{"compound": "wurtzite ZnO", "system": "(Vac(Zn) + S(O)) complex, charge +1, spin 1/2, about C1 symmetry, nucleus: S with 1 O at 1.63 Å and 2 Zn at 2.42 to 2.69 Å, part of the defect and with the most spin", "method": "PBEsol on HSE06 geometries", "remark": "the isotropic part lacks core polarization", "³³S hfcc a_iso [MHz]": 84.4, "³³S axial hyperfine coupling constant b (where A∥ = a + 2b) [MHz]": 43.3}
{"compound": "a free-standing (110) film of 6 cation layers cut from rutile (P42/mnm) TiO2", "system": "2×1 cell, bare, doped with 2 N for O and 1 O vacancy per 38 Å² cell, dopants in the outermost cation layer", "method": "r2SCAN on r2SCAN+rVV10 geometries", "remark": "not checked against measurements", "nitrogen incorporation energy with uptake of NH3 and release of H2O [eV per N]": 2.473, "change in vacuum-level offset upon doping (face nearer the dopants minus far face) [eV]": -0.80}
{"compound": "pristine Ir(111)", "system": "C atom (in C8H20N2Si; bonded to N and 3 C; C-N 1.51 Å, C-C 1.52 to 1.53 Å) of reacted SiH2(NHtBu)2 (split into C8H20N2Si (on Ir) and 2 × H (on Ir)), 0.63 nm⁻² coverage", "method": "r2SCAN on r2SCAN+rVV10 geometries", "remark": "other products may be lower", "Q_Bader of C (ground state) [e]": 0.35, "final-state partial charge on C from Bader analysis, including the charge of the core hole [e]": -0.71, "gain in QTAIM electron population of the adsorbate due to the core hole (exaggerates the charge transfer)": 0.54}
{"compound": "Co(CH3CH(CH3)NC(CH2)NCH(CH3)CH3)(iPr-amd) adsorbed on Co/Si-terminated CoSi2(110)", "system": "iPr-amd: N,N'-diisopropylacetamidinate", "method": "rev-vdW-DF2", "remark": "this method missed its lab check", "E_form using solid Co and CH4, NH3 and H2 gases as references [eV]": 12.58}